Compound  Symmetry  Functional  K_0 [GPa]
AgRbPS₃  P1̄, #2  DFT-r2SCAN  14